We ran PBEsol on a P-for-O substitution (site 2 of 2) in orthorhombic SrHfO3 (Pnma) (doped with 8.33% phosphorus) and found that its a is 5.734 Å, its b lattice parameter is 8.758 Å, its c-axis length is 5.746 Å, its ⟨dNN⟩ (dopant site, 2-fold coordination) is 2.511 Å and its atomic volume change ΔΩ/Ω0 is 7.539 %.

When the neutral Pt vacancy in fluorite-type PtAl2 (supercell size: 24 atoms) is calculated with PBEsol, the electronic DOS in a window of about ±0.4 eV centered on the Fermi energy is 0.395 states/eV per atom.

We ran PBEsol on AlTaO4 (C2/m) and found that its minimum distance between any two atoms is 1.813 Å.

We ran PBE on the neutral W vacancy in WMoN2 (P63/mmc) (supercell size: 32 atoms, reference: pure elements) and found that its formation enthalpy is 0.20 eV.

When a thin (11-20)-oriented layer of LiInS2 (thickness ≈ 8 Å, indices referred to the ordered cell, Te substituted for the outermost S) is calculated with PBE+D4, the E_vac − E_CBM is 4.04 eV.

We ran PBE on the (11-20) face of Cd2STe (R3m) (film 6.7 angstroms in thickness) and found that its surface formation energy is 0.23 J m⁻².

When RhCo (P-6m2) is calculated with MACE-MPA-0 (machine-learned potential), the K0 is 226 GPa.

When the (10-10) face of MgLiP (P-62m) (film 17.0 angstroms in thickness) is calculated with PBEsol (remark: doubtful: it includes the strain energy of another functional's geometry), the surface formation energy is 1.08 J m⁻².

When In2SbAs (P-4m2) is calculated with RPBE+D3, the volume per atom is 32.6 Å³ per atom.

When a two-dimensional crystal of Janus PtSSe (layer count 1) is calculated with PBE+D3(BJ), the average nearest-neighbor distance is 2.444 Å, the thickness excluding van der Waals radii is 2.580 Å and the a is 3.619 Å.

We ran PET-OMat-S (machine-learned potential) on BaCa2S3 (P-3m1) and found that its volume per atom is 26.6 Å³ per atom.

When a two-dimensional crystal of VSe2 (P-3m1) (3-layer) is calculated with vdW-DF, the net magnetization is 0.19 Bohr magnetons per atom.

When the (10-10) face of C14 Be2Cr (film 3.6 angstroms in thickness) is calculated with PBE (remark: doubtful), the surface formation energy is 3.19 J m⁻².

We ran PET-OMat-S (machine-learned potential) on TiCrO4 (Cmmm) and found that its minimum optical phonon frequency ω_min at the Γ point (imaginary modes negative) is -254.3 cm⁻¹.

We ran r2SCAN+D3(BJ)-ATM on the (010) surface of InScN2 (Cm) (7.1 Å film) and found that its ionisation energy is 4.62 eV.

When the neutral O vacancy (site 5 of 5) in SiO2 (C2) (24-atom supercell, O-rich conditions) is calculated with MACE-MPA-0+D3(BJ) (machine-learned potential), the formation enthalpy is 5.71 eV.

We ran PBEsol on a neutral Mo-on-Cr antisite defect in MoCrC2 (P-3m1) (supercell size: 36 atoms) and found that its electronic DOS in a window of about ±0.4 eV centered on the Fermi energy is 0.443 states/eV per atom.

We ran PBEsol on the (101) surface of TlGaTe2 (I4/mcm) (7.9 Å film) and found that its E_vac − E_CBM is 3.92 eV.

We ran PBEsol on the (100) surface of Pt2GeSi (Pmn21) (7.3 Å film) and found that its average nearest-neighbor distance is 2.403 Å, its z_max − z_min of the slab's atomic positions is 5.833 Å and its minimum distance between any two atoms is 2.340 Å.

We ran PET-MAD-S 1.6 (machine-learned potential) on the (100) surface of Au3CuSn4 (C2/m) (5.4 Å film) and found that its surface formation energy is 0.90 J m⁻².

We ran r2SCAN+D3(BJ)-ATM on a Se-for-Cl substitution in monoclinic KO3Cl (P21/m) (1 out of 8) and found that its substitution energy is -1.39 eV.

We ran PBEsol on an As-for-Te substitution in cinnabar-type CdTe (1 out of 12) (remark: doubtful) and found that its substitution energy is 1.10 eV.

We ran PET-MAD-S 1.6 (machine-learned potential) on YInAl2N4 (R3m) and found that its volume per atom is 10.9 Å³ per atom.

We ran revPBE on the (11-20) face of ScAlN2 (P3m1) (film 6.7 angstroms in thickness) (remark: doubtful: it includes the strain energy of another functional's geometry) and found that its surface formation energy is 1.27 J m⁻².

When the (001) face of BiS2 (C2/m) (film 22.0 angstroms in thickness) is calculated with LDA (remark: doubtful: it includes the strain energy of another functional's geometry), the surface formation energy is 0.38 J m⁻².

We ran RPBE on a Sb-for-Nb substitution in NbMoS2Se2 (P-6m2) (1 out of 4) (remark: doubtful: it includes the strain energy of another functional's geometry) and found that its substitution energy is 4.19 eV.

When Co substituting for Ru in LaRu4P12 (Im-3) (1 in 8) is calculated with r2SCAN (remark: doubtful), the electronic DOS in a window of about ±0.4 eV centered on the Fermi energy is 0.171 states/eV per atom.

When NaAgCo2O4 (C2/m) is calculated with PBE (remark: doubtful: it includes the strain energy of another functional's geometry), the heat of formation is -0.90 eV per atom.

When the (100) face of Mg2SnSiN4 (I-4) (film 4.7 angstroms in thickness) is calculated with PBE+D3, the E_vac − E_CBM is 3.52 eV.

When a neutral W-on-Ti antisite defect in WTiSe2Te2 (P-6m2) (supercell size: 24 atoms) is calculated with LDA, the electronic DOS in a window of about ±0.4 eV centered on the Fermi energy is 0.486 states/eV per atom.

We ran PBEsol on the (100) face of FeNiB2 (Pmn21) (film 6.1 angstroms in thickness) (remark: doubtful) and found that its E_vac − EF is 5.17 eV.

When a Ti-for-Bi substitution (site 2 of 2) in a sheet of GeBi2Te4 (1 out of 8) is calculated with PBE (remark: doubtful), the total magnetization of the cell is 1 Bohr magnetons.